Crystal & Case & Method & Remark & Result \\
\hline
H-passivated Si(100)-2×1 with each dimer atom bonded to one H & reaction Si-H* + RuCpEt(CO)2 → Si-Ru(C5H5)(CO)2* + C2H6 (RuCpEt(CO)2 = dicarbonyl(cyclopentadienyl)(ethyl)ruthenium), 1.18 nm² cell & optB88-vdW//r2SCAN+rVV10 & not checked against measurements & reaction energy before product desorption, relative to the separated reactants -2.07 eV; reaction energy from the separated reactants to the separated products -1.76 eV; desorption energy of the gaseous by-product 0.31 eV \\
reaction Al(C2H5)(Cp)* → Al(Cp)* + C2H5* on Al/Co-terminated CoAl(110) & - & r2SCAN+rVV10//rev-vdW-DF2 & this method puts whole depositions too far uphill; the slab's lower magnetic state isn't used & Δ_rE for separately adsorbed species 0.42 eV \\
the reaction Rh(CH2CHCH2)* + O* → Rh(CH2CHCH)* + OH* on Rh(111) & - & r2SCAN+rVV10//rev-vdW-DF2 & this method puts whole depositions too far uphill; the slab's lower magnetic state isn't used & Δ_rE for separately adsorbed species -0.08 eV \\
clean tungsten (110) surface & reaction HfCp(OMe)3 → Hf(C5H5)(OMe)2* + OMe* (HfCp(OMe)3 = (cyclopentadienyl)trimethoxohafnium) at a full inhibitor layer of bis(dimethylamino)dimethylsilane (bound by SiMe2(NMe2)2 → SiC4H12N* + C2H6N*; 1.3 per nm²), 1.48 nm² cell & optB88-vdW//r2SCAN+rVV10 & not checked against measurements; the inhibitors move aside, over an unknown barrier & reaction energy before product desorption, relative to the separated reactants 1.12 eV \\
hydroxylated monoclinic ZrO2(-111), with 4.5 bridging OH per nm² & reaction O-H* + Hf(NO3)4 → O-Hf(NO3)3* + HNO3, 1.33 nm² cell & ωB97M-V//r2SCAN+rVV10 & not checked against measurements & reaction energy before product desorption, relative to the separated reactants -2.19 eV; reaction energy from the separated reactants to the separated products -1.10 eV; overall reaction energy, separated reactants to separated products (annealed surface) -1.63 eV; desorption energy of the gaseous by-product 1.08 eV \\
amorphous HfO2 with 6.7 OH per nm² & reaction Hf(NEtMe)4 → HfC12H32N4(H)* (in which the surface's O-H bond parts, with what it took from the surface in brackets; Hf(NEtMe)4 = tetrakis(ethylmethylamido)hafnium) at a full inhibitor layer of butanethiol (bound by BuSH + OH* → C4H9S* + H2O; 3.3 per nm²), 1.19 nm² cell & r2SCAN+rVV10 & not checked against measurements; one patch of a glass that a learned potential made & reaction energy before product desorption, relative to the separated reactants -1.50 eV \\
splitting of chemisorbed CHNH into adsorbed CNH and a hydrogen adatom on Si-terminated NiSi2(111) & - & RPBE//rev-vdW-DF2 & not checked against measurements & Δ_rE for separately adsorbed species 0.60 eV \\
Si0.5Ge0.5(100)-(2×1), with one F on each dimer atom & etch step F(g) → F (on the site's own Si), with the surface's Si-Si parted (the first reaction of F• near the Si-Ge back bond of (*Ge)(*Si)SiF2; once the site has reacted with 1 F2), at a site where one Si atom starts bonded to F at 1.59, F at 1.59, Si at 2.34, Ge at 2.38 Å, 1.22 nm² cell & RPBE//r2SCAN+rVV10 & not checked against measurements; one random arrangement of the alloy & ΔE_rxn (separated reactants → product) -3.71 eV \\